## Al2SSe2 (Imm2)
DD-r2SCANH results
calculated band gap: 3.89 eV